Simulation summary

At the r2SCAN+rVV10 level, orthorhombic PtHBr (space group Ama2, orthorhombic) shows a hydrogen electric field gradient (Vzz) of -0.77 ×10²¹ V/m², a H-site field-gradient asymmetry parameter of 0.48, an abs(CQ) for H of 0.053 MHz, a highest-frequency H NQR line of 0.046 MHz, a bromine electric field gradient (Vzz) of -37.2 ×10²¹ V/m² and a Br-site field-gradient asymmetry parameter of 0.40. According to DFT-r2SCAN, TiIrGa (space group P-62m) has a titanium electric field gradient (Vzz) of -1.93 ×10²¹ V/m², a Ti-site field-gradient asymmetry parameter of 0.44, an abs(CQ) for Ti of 11.6 MHz, a highest-frequency Ti NQR line of 2.43 MHz, a gallium electric field gradient (Vzz) of 8.00 ×10²¹ V/m² and a Ga-site field-gradient asymmetry parameter of 0.10. According to r2SCAN+rVV10, rhombohedral PbSnPoSe (space group R3m, rhombohedral) has a lead electric field gradient (Vzz) of -0.92 ×10²¹ V/m², a Pb-site field-gradient asymmetry parameter of 0.00, a tin electric field gradient (Vzz) of -0.65 ×10²¹ V/m², a Sn-site field-gradient asymmetry parameter of 0.00, a polonium electric field gradient (Vzz) of 11.6 ×10²¹ V/m² and a Po-site field-gradient asymmetry parameter of 0.00. According to r2SCAN+rVV10, Rb2TiTeSeS (space group C2/m) has a selenium electric field gradient (Vzz) of -4.50 ×10²¹ V/m², a Se-site field-gradient asymmetry parameter of 0.61, a sulfur electric field gradient (Vzz) of 2.60 ×10²¹ V/m², a S-site field-gradient asymmetry parameter of 0.91, an abs(CQ) for S of 4.37 MHz and a highest-frequency S NQR line of 2.46 MHz. At the DFT-r2SCAN level, tetragonal HfZn2Al (space group P4/mmm, tetragonal) shows a hafnium electric field gradient (Vzz) of -0.94 ×10²¹ V/m², a Hf-site field-gradient asymmetry parameter of 0.00, an abs(CQ) for Hf of 76.9 MHz, a highest-frequency Hf NQR line of 16.5 MHz, a zinc electric field gradient (Vzz) of 4.88 ×10²¹ V/m² and a Zn-site field-gradient asymmetry parameter of 0.28. According to r2SCAN+U, tetragonal CrTiF6 (space group I4/mmm, tetragonal) has a chromium electric field gradient (Vzz) of -8.69 ×10²¹ V/m², a Cr-site field-gradient asymmetry parameter of 0.01, an abs(CQ) for Cr of 31.5 MHz, a highest-frequency Cr NQR line of 15.8 MHz, a titanium electric field gradient (Vzz) of -4.30 ×10²¹ V/m² and a Ti-site field-gradient asymmetry parameter of 0.00. According to r2SCAN+rVV10, monoclinic MgSe2 (space group C2/m, monoclinic) has a magnesium electric field gradient (Vzz) of 0.57 ×10²¹ V/m², a Mg-site field-gradient asymmetry parameter of 0.41, an abs(CQ) for Mg of 2.73 MHz, a highest-frequency Mg NQR line of 0.795 MHz, a selenium electric field gradient (Vzz) of 54.7 ×10²¹ V/m² and a Se-site field-gradient asymmetry parameter of 0.01. At the DFT-r2SCAN level, rhombohedral Ce5Th3N8 (space group R-3m, rhombohedral) shows a thorium electric field gradient (Vzz) of 5.45 ×10²¹ V/m², a Th-site field-gradient asymmetry parameter of 0.55, an abs(CQ) for Th of 410 MHz and a highest-frequency Th NQR line of 117 MHz. At the DFT-r2SCAN level, tetragonal Ba2SrAg3 (space group P4/mmm, tetragonal) shows a barium electric field gradient (Vzz) of -1.79 ×10²¹ V/m², a Ba-site field-gradient asymmetry parameter of 0.00, an abs(CQ) for Ba of 10.2 MHz, a highest-frequency Ba NQR line of 5.10 MHz, a strontium electric field gradient (Vzz) of 3.70 ×10²¹ V/m² and a Sr-site field-gradient asymmetry parameter of 0.00. According to DFT-r2SCAN, trigonal FrSb(AsO4)2 (space group P-3, trigonal) has a francium electric field gradient (Vzz) of 14.6 ×10²¹ V/m², a Fr-site field-gradient asymmetry parameter of 0.00, an antimony electric field gradient (Vzz) of -0.76 ×10²¹ V/m², a Sb-site field-gradient asymmetry parameter of 0.00, an abs(CQ) for Sb of 10.0 MHz and a highest-frequency Sb NQR line of 3.00 MHz. At the DFT-r2SCAN level, tetragonal AgGaGeO4 (space group I-4, tetragonal) shows a silver electric field gradient (Vzz) of 7.51 ×10²¹ V/m², an Ag-site field-gradient asymmetry parameter of 0.00, a gallium electric field gradient (Vzz) of 1.86 ×10²¹ V/m², a Ga-site field-gradient asymmetry parameter of 0.00, an abs(CQ) for Ga of 7.69 MHz and a highest-frequency Ga NQR line of 3.84 MHz. According to r2SCAN+rVV10, monoclinic Cs5InCl6 (space group C2/m, monoclinic) has an indium electric field gradient (Vzz) of 0.196 ×10²¹ V/m², an In-site field-gradient asymmetry parameter of 0.52, an abs(CQ) for In of 3.65 MHz and a highest-frequency In NQR line of 0.595 MHz. At the DFT-r2SCAN level, triclinic Ni7Rh2Cu (space group P-1, triclinic) shows a rhodium electric field gradient (Vzz) of 0.93 ×10²¹ V/m², a Rh-site field-gradient asymmetry parameter of 0.44, a copper electric field gradient (Vzz) of 0.44 ×10²¹ V/m², a Cu-site field-gradient asymmetry parameter of 0.24, an abs(CQ) for Cu of 2.32 MHz and a highest-frequency Cu NQR line of 1.17 MHz. At the DFT-r2SCAN level, Zr9C2N4 (space group P-3c1) shows a carbon electric field gradient (Vzz) of 0.29 ×10²¹ V/m² and a C-site field-gradient asymmetry parameter of 0.00. At the r2SCAN+U level, trigonal BiUVO6 (space group P-31c, trigonal) shows a bismuth electric field gradient (Vzz) of -5.36 ×10²¹ V/m², a Bi-site field-gradient asymmetry parameter of 0.00, an abs(CQ) for Bi of 54.7 MHz, a highest-frequency Bi NQR line of 9.12 MHz, a vanadium electric field gradient (Vzz) of 7.22 ×10²¹ V/m² and a V-site field-gradient asymmetry parameter of 0.00. At the DFT-r2SCAN level, α-AlF3 (space group R-3c) shows an aluminum electric field gradient (Vzz) of -0.085 ×10²¹ V/m², an Al-site field-gradient asymmetry parameter of 0.00, an abs(CQ) for Al of 0.300 MHz, a highest-frequency Al NQR line of 0.090 MHz, a fluorine electric field gradient (Vzz) of 11.9 ×10²¹ V/m² and a F-site field-gradient asymmetry parameter of 0.12.